Simulation summary

r²SCAN predicts that the C_O–P_Si complex in alpha-quartz silicon dioxide (P3_221) (charge +1, C1 symmetry, atom: the defect's C, with 1 P and 1 Si as neighbours) has a bond angle P-C-Si of 146 degrees.